Simulation summary

Compound	Space group	System	Theory	Remark	Result	measured
GeSbTe3	P21/m, monoclinic	-	HSE06	doubtful	density of states within about 0.2 eV of the Fermi level 0.468 states/eV per atom	-
8H-SiC	P63mc, hexagonal	Pb substitutional on Si (Pb_Si) (site 2 of 4), x_Pb = 3.12%	DD-PBE0	-	calculated widest gap near the Fermi level 2.407 eV; calculated gap between filled and empty levels 2.407 eV	undoped SiC (8H, P63mc): band gap = 2.86 eV (indirect, exciton gap)
V4GaGe	P4/mmm, tetragonal	Sn substitutional on Ge (Sn_Ge), 1-in-4 replacement	r²SCAN	-	lattice constant a 3.168 Å; lattice constant c 8.287 Å; mean distance from the doped site to its 10 nearest neighbours 2.710 Å; change in volume per atom 2.103 %	-
PbSnS2	P-1, triclinic	neutral S antisite on the Sn site (S_Sn), cell size N_atoms = 32	r²SCAN	-	mean outward shift of the defect site's first shell of neighbours 0.245 Å	-
Ge3Zr2TiO9	P3	B substituting for Ge (site 2 of 3), 1 in 9	PET-OMat-S (machine-learned potential)	-	substitution energy 0.1 eV	-
BaPd4B (001)	Pnma, orthorhombic	film thickness 17.9 Å	HSE06	-	work function 2.8 eV	-
AuAsTe	P-1, triclinic	-	r²SCAN	-	density of states within about 0.4 eV of the Fermi level 0.341 states/eV per atom	-
Cu7Al	Fm-3m, cubic	Zn substitutional on Al (Zn_Al), 1-in-4 replacement	PET-OMAD-S (machine-learned potential)	-	substitution energy 0.4 eV	-
NpFe2Ge2	I4/mmm	-	GGA-PBEsol	doubtful	formation energy -0.1 eV per atom	-
cooperite (PtS)	-	vanadium substitutional on Pt, 1-in-16 replacement	r²SCAN	-	largest spin moment on one atom 2.505 μB	-
Co3Ni (100)	Pmmn, orthorhombic	film thickness 6.0 Å	HSE12s	doubtful: it includes the strain energy of another functional's geometry	surface energy 1.0 J/m²	-
Pb4SnS5 (010)	C2/m, monoclinic	film thickness 4.1 Å	HSE06	-	ionization potential 5.2 eV	-
Rh7In3	P-1, triclinic	neutral Rh monovacancy (V_Rh) (site 4 of 4), cell size N_atoms = 30	GGA-PBEsol	-	density of states within about 0.4 eV of the Fermi level 1.126 states/eV per atom	-
HfNi2B2	I4/mmm, tetragonal	-	PET-OMat-S (machine-learned potential)	-	shear modulus (Hill average) 135.2 GPa; Young's modulus (Hill average) 340.4 GPa; elastic constant C11 361.5 GPa; elastic constant C12 189.5 GPa; elastic constant C13 152.4 GPa; elastic constant C33 410.6 GPa	-
La2Rh3PtP4	C222, orthorhombic	neutral C interstitial (C_i), 30 atoms per supercell, pure elements as reference	HSE06	doubtful: it includes the strain energy of another functional's geometry	formation energy 2.1 eV	-
CeN	Fm-3m	(110) surface, 5.3 Å film	r²SCAN	-	work function 2.2 eV	-